Calculated properties

Q: What does r2SCAN with semicore states give for an O atom (bonded to 4 In at 2.13 to 2.30 Å) in a-InGaZnO (In:Ga:Zn = 5:1:3) (sample 2, generated by quenching, no defect introduced) (remark: such values missed their lab check; a learned potential made the glass)?
A: The ¹⁷O QCC (C_Q) is -2.77 MHz.

Task: estimate the scalar-relativistic r2SCAN result for the Ne + Ca system (two neutral atoms in free space) (pair potential normalized to the Coulomb repulsion of the bare nuclei, lowest electronic state obtained) (remark: not checked against measurements).
Answer: screening function at an interatomic distance of 0.4 Å 0.131, screening function at an interatomic distance of 0.45 Å 0.110, screening function at an interatomic distance of 0.5 Å 0.0902, screening function at an interatomic distance of 0.6 Å 0.0600, screening function at an interatomic distance of 0.7 Å 0.0412 and screening function at an interatomic distance of 0.8 Å 0.0296

Task: estimate the ωB97M-V without VV10//ωB97X-D3(BJ) result for gaseous Ga(SiH3)3 (name: tris(silyl)gallium).
Answer: permanent dipole moment 0.09 D

Task: estimate the PBEsol result for randomly distributed B interstitials in copper (Cu) in Fm-3m, cubic (N_defects/N_sites = 2.9/100).
Answer: density ρ 9.11 g/cm^3 and volume change relative to the perfect crystal with the same number of lattice sites (uncertainty at least 0.5 percentage points) 2.9 %

Task: estimate the LDA result for anatase TiO2 with 3 Sc for Ti and 1 interstitial Sc in 12 formula units (lowest arrangement found, stress-free, space group P1, the ideal anatase cell's axes a ≤ b, single domain at 0 K and fixed strain) (remark: the same calculation in r2SCAN+rVV10 missed its lab check; a very soft mode makes the permittivity uncertain along one axis; functionals disagree over twofold along one direction; the cell is polar, so this may be a frozen ferroelectric's response).
Answer: ⟨εs⟩ 109, a-axis static dielectric constant 40.1, static dielectric constant along b 267 and c-axis static dielectric constant 19.7

Task: estimate the r2SCAN+rVV10 result for tetragonal (P42/nmc) ZrO2:Er with Er at a cation-site fraction of 6.25% and compensating V_O at an O-site fraction of 1.56% (σ = 0, single SQS configuration, Zr30Er2O63) (remark: not checked against measurements).
Answer: orientationally averaged ε∞ 5.04

Task: estimate the scalar-relativistic Hartree-Fock result for the Li + Ge system (two neutral atoms in free space) (zero of energy at infinitely separated atoms, lowest electronic state obtained) (remark: not checked against measurements).
Answer: E_int at R = 0.07 Å 11632.5 eV, E_int at R = 0.1 Å 6808.6 eV, E_int at R = 0.125 Å 4743.7 eV, E_int at R = 0.15 Å 3449.2 eV, E_int at R = 0.2 Å 1967.0 eV and E_int at R = 0.25 Å 1209.9 eV

Task: estimate the r2SCAN+rVV10 result for the reaction Si-H + H2O → Si-OH + H2 of one molecule with one Si-H bond in Si36N22C28H54 model of a-SiCN:H at 39 at% H (at one 1.49 Å bond picked as typical, with the attacked Si bonded to 1 H and 3 C, and the leaving H to 1 Si, in the product) (remark: the glass is a bond-switching model).
Answer: net Bader charge of the silicon atom under attack 2.91 e and Bader charge on the O atom of the molecule -1.45 e

Task: estimate the HSE06 result for Zr2Ni12P7 in P-6, hexagonal (geometry optimized at the r²SCAN level).
Answer: ρλ along the a axis at constant λ 56.8 ×10⁻¹⁶ Ω m², ρλ along the c axis at constant λ 22.1 ×10⁻¹⁶ Ω m² and ρλ (constant λ, from direction-averaged σ) 37.3 ×10⁻¹⁶ Ω m²

Q: What does r2SCAN ΔSCF on r2SCAN+rVV10 geometries give for an N atom (in CH3N; bonded to C, and to 3 Ir of the surface) of the adsorbed product of the step NMe2* → NMe* + CH3* (earlier: NMe2 is adsorbed alone) on bare Ir(111) (coverage 0.98 per nm²) (remark: its lab check passed, but had no case like this; the product may have lower forms)?
A: The nitrogen 1s electron binding energy below the Fermi level after calibration against a single experimental peak is 398.17 eV.

Task: estimate the r2SCAN+rVV10 result for a substrate-free ZrO2 film with a thickness of 8 cation layers, cut parallel to the (100) plane of the polar Pca21 crystal (P ∥ c, 2 H2O(ads) per face, 26 Å² cell) (remark: not checked against measurements).
Answer: total energy referenced to the bulk monoclinic (P21/c) crystal and isolated H2O molecules at T = 0 K 16.9 meV per cation and parent bulk phase energy with the monoclinic (P21/c) bulk set to zero 34.8 meV per cation

Task: estimate the a collision-limit estimate on CCSD(T)//PBE0-D3(BJ) result for the gas-phase reaction GaCl3(NCMe) → GaCl3 + MeCN (NCMe: acetonitrile) (remark: not checked against measurements).
Answer: upper-limit estimate of log10(k∞ / s⁻¹) at T = 200 °C 7.7, upper-limit estimate of log10(k∞ / s⁻¹) at T = 300 °C 9.4 and upper-limit estimate of log10(k∞ / s⁻¹) at T = 400 °C 10.6

Q: What does harmonic transition-state theory on optB88-vdW//rev-vdW-DF2 give for the surface reaction CoCl2(ads) + B(ads) → CoCl(ads) + BCl(ads) on Co(0001) (remark: the same calculation in rev-vdW-DF2 missed its lab check on barriers; the saddle is only one stage's, and another may be higher; a lower path, on which other bonds change too, may exist; DFT didn't follow the whole path)?
A: The log10 of the forward rate coefficient in s⁻¹ per surface site at 200 °C, for unit coverages of the reactants is 8.0, the log10 of the forward rate coefficient in s⁻¹ per surface site at 300 °C, for unit coverages of the reactants is 8.8, the log10 of the forward rate coefficient in s⁻¹ per surface site at 400 °C, for unit coverages of the reactants is 9.4 and the log10 of the reverse reaction rate per site in s⁻¹ at unit coverages and 300 °C is 6.2.

Q: What does PBEsol ΔSCF on r2SCAN+rVV10 geometries give for a C atom (in C6H16N, which has no bond to the surface; bonded to 3 H and C; one of 3 alike) of reacted NEt3 (turned into C6H16N (with H from the slab, with no bond to the surface)) on TiN(111) covered by 2/3 ML O + 1/3 ML OH, both on the N sites that continue the bulk lattice (surface coverage 1.08 nm⁻²) (remark: not checked against measurements; an idealized termination; other products may be lower; the hole is probably overscreened in this small cell; a charge-transfer final state, so the main line may lie higher)?
A: The core-level C 1s binding-energy shift (relative to C bonded to 3 H and C in gaseous NEt3, after adding the adsorbate-free surface's work function) is -0.46 eV.

Task: estimate the r²SCAN result for the recoil ejection of Cl from the surface of Si(111), with one H on each top Si atom, then modified (H replaced by Cl: 7.8 per nm²) (kick along the outward normal to the Cl atom, which has 1 Cl-Si bond to the surface and is outermost, 1.15 nm² cell at 0 K).
Answer: Cl–Si distance (bond to the surface, before recoil) 2.06 Å and Bader charge on the kicked Cl atom before the kick -0.73 e

Q: What does r2SCAN with half a core hole give for an O atom (neighbours Ga at 1.90 Å (which has 5 O), In at 2.25 Å (6 O), In at 2.25 Å (6 O), In at 2.32 Å (5 O)) in amorphous InGaZnO4 of low density (5.53 g/cm³) (defect-free, quenched sample 1, 1 eV broadening, energy scale calibrated to ZnO's measured peak) (remark: such values missed their lab check; a learned potential made the glass)?
A: The E_onset (O K-edge, σ = 0.25 Mb) is 531.38 eV, the spectral centroid Ec of the oxygen K-edge absorption in the range 528 to 548 eV is 538.95 eV, the energy position of peak 1 of 3 in the O K-edge X-ray absorption near-edge structure is 535.0 eV, the energy of the 2nd of 3 maxima in the oxygen K-edge X-ray absorption spectrum is 539.1 eV and the O K-edge photoabsorption peak location (no. 3 of 3) is 546.2 eV.

Task: estimate the DD-r2SCAN + one-dimensional multiphonon theory with HSE06 coupling result for interstitial O in wurtzite GaN in P63mc (net spin 1 μB at charge -1 and 0 μB at charge -2, in a metastable form at charge -2) (remark: one charge is never the lowest (negative U); depends on where the coupling is taken; such values missed their lab check badly, and real capture can be far faster).
Answer: σn (direct multiphonon, 300 K, q = -1) 5.2e-19 cm²

Task: estimate the ωB97M-V/C-PCM//B3LYP-D4 result for the process HBr + S(GeH3)(GeH2OH) → GeH2Br(OH) + SH(GeH3) in the aqueous phase (1 M undissociated species in pure water, implicit solvent only) (remark: checked against only a few measurements).
Answer: free energy of reaction ΔGr (T = 25 °C) -35.1 kJ mol⁻¹

Q: What does harmonic transition-state theory on optB88-vdW//rev-vdW-DF2 give for the reaction I2* → 2 I* on Al/Rh-terminated RhAl(110) (remark: the same calculation in rev-vdW-DF2 missed its lab check on barriers; no saddle, as the path falls straight to the products; a reactant or product has no intact minimum)?
A: The log10 of the reverse reaction rate per site in s⁻¹ at unit coverages and 300 °C is 3.6.

Task: estimate the r2SCAN+rVV10 result for the etch step (*O)3SiF + HF(g) → (*O)2SiF2 + *OH (HF breaking the Si-O back bond, with a neighbouring group of the surface as the proton's relay) on amorphous SiO2 with 1.4 free OH per nm² (at the Si that starts bonded to F at 1.58, O at 1.62, O at 1.64 and O at 1.66 Å, whose 1.62 Å bond breaks, 1.45 nm² cell) (remark: one patch of a glass that a learned potential made; one site of one small amorphous model; the surface is metastable, as it has a lower form).
Answer: slab HOMO energy vs. vacuum before the reaction step -8.06 eV, slab conduction band minimum (CBM) including surface states, relative to vacuum, before reaction -2.29 eV and μ⊥(products adsorbed) − μ⊥(initial surface) per cell, positive toward the vacuum -0.16 e Å

Q: What does rev-vdW-DF2 give for Si2 on the silicon-terminated IrSi(011) surface, Miller index referred to axes b < a < c?
A: The shortest Si–Ir bond length between adsorbate and surface is 2.35 Å, the shortest bond from adsorbate Si to surface Si is 2.76 Å and the silicon–silicon bond length in the adsorbate is 2.50 Å.

Task: estimate the r2SCAN with HSE06 band edges result for the Zn_i defect in aluminum nitride (AlN) (remark: a lower state may be missing).
Answer: zero-phonon line for hole capture in charge state 0 3.87 eV, Franck-Condon shift dFC for capture of a hole by a center of charge 0 1.03 eV, mean phonon energy of the q → q + 1 hole-capture transition with q = 0 72 meV, lower bound on the Huang–Rhys factor S for hole capture in charge state 0 14.3, ΔEb (classical, nonradiative hole capture, q = 0) 1.95 eV and emission linewidth at room temperature for hole capture by the 0 charge state 0.68 eV

Q: What does LAK on r2SCAN geometries give for an O atom (bonded to 1 In and 3 Zn; 3.88 Å from the defect) at interstitial H (charge +1; as a hydroxyl; nearest metals Zn at 2.6 Å, In at 2.6 Å, In at 2.8 Å, Zn at 2.8 Å and Ga at 3.0 Å) in amorphous In-Ga-Zn oxide (In:Ga:Zn = 1:1:2) (remark: such values missed their lab check; a learned potential made the glass)?
A: The ¹⁷O QCC (C_Q) is -1.43 MHz.

Q: What does r²SCAN give for an O atom (bonded to 3 In; 3.83 Å from the defect) at interstitial H (charge -1; as a hydroxyl; nearest metals In at 2.6 Å, Zn at 2.6 Å, In at 2.6 Å, In at 2.6 Å and Zn at 2.7 Å) in amorphous In-Ga-Zn oxide (In:Ga:Zn = 2:1:1) (remark: such values missed their lab check; a learned potential made the glass; it may ionize in a larger cell; metals trap two of the electrons, and in HSE06 such forms are almost never as stable as charge +1)?
A: The ¹⁷O QCC (C_Q) is 4.31 MHz and the electric field gradient asymmetry parameter is 0.25.